DFT results

With rev-vdW-DF2, we obtain for the band of the antisymmetric Hf-Cl stretch of Cl bonded to Hf (one mode per cell) at the reacting site after the step Mg-O-H* + HfCl4 → Mg-O-HfCl3* + HCl (earlier: MgCp2 binds at O-H and loses Cp as CpH, then H2O replaces the grafted group's Cp with OH, releasing CpH) on SiO2(101) (α-cristobalite, 4.9 single silanols/nm²) (1.6 nm² cell) (remark: the product may have lower forms) a bond length averaged over the stretching bonds of 2.341 angstrom.